Computed values

At the GFN1-xTB (tight binding) level, In2AlP2As (P3m1) shows an elastic constant C44 of 18.26 GPa, a Poisson's ratio (Hill average) of 0.352, a Vickers hardness (empirical estimate) of 3.189 GPa, a longitudinal speed of sound in a polycrystal of 4.567 km/s, a transverse speed of sound in a polycrystal of 2.182 km/s and an elastic Debye temperature of 251.4 K.

At the SevenNet-l3i5 (machine-learned potential) level, GeSi4C5 (I-4) shows an elastic constant C44 of 178.5 GPa, a Poisson's ratio (Hill average) of 0.235, a Vickers hardness (empirical estimate) of 19.04 GPa, a longitudinal speed of sound in a polycrystal of 9.857 km/s, a transverse speed of sound in a polycrystal of 5.801 km/s and an elastic Debye temperature of 864.3 K.

At the DFT-PBE level, hexagonal Na3Bi (P6_3/mmc) (remark: doubtful) shows an elastic constant C44 of 7.20 GPa, a Poisson's ratio (Hill average) of 0.257, a longitudinal speed of sound in a polycrystal of 2.924 km/s, a transverse speed of sound in a polycrystal of 1.673 km/s and an elastic Debye temperature of 175.2 K.

At the PET-OMat-S (machine-learned potential) level, YInN2 (P-3m1) shows an elastic constant C44 of 84.40 GPa, a Poisson's ratio (Hill average) of 0.249, a longitudinal speed of sound in a polycrystal of 6.346 km/s, a transverse speed of sound in a polycrystal of 3.667 km/s and an elastic Debye temperature of 504.2 K.

At the PET-OMAD-S+D3(BJ) (machine-learned potential) level, β-InSe shows an elastic constant C44 of 7.38 GPa.

According to SevenNet-0 (machine-learned potential), Sc2AgGeN4 (P-6m2) has an elastic constant C44 of 51.94 GPa.

According to revPBE, fcc Cu has an elastic constant C44 of 71.92 GPa, a Poisson's ratio (Hill average) of 0.336, a longitudinal speed of sound in a polycrystal of 4.693 km/s, a transverse speed of sound in a polycrystal of 2.334 km/s and an elastic Debye temperature of 337.0 K. In the lab, Cu (Fm-3m) shows a C44 of 75 GPa (cubic, single crystal, 298 K), a Poisson's ratio of 0.34 (isotropic), a longitudinal speed of sound of 4800 m/s (ultrasound), a transverse speed of sound of 2260 m/s (mean value) and a Debye temperature of 315 K (3-layer polytype, calorimetric, fitted where Cm = half of 3R).

According to CHGNet 0.3.0 (machine-learned potential), the lanthanum copper hafnium oxide LaCuHf2O6 (P4/mmm) has an elastic constant C44 of 20.61 GPa, a Poisson's ratio (Hill average) of 0.386, a longitudinal speed of sound in a polycrystal of 5.405 km/s, a transverse speed of sound in a polycrystal of 2.328 km/s and an elastic Debye temperature of 327.3 K.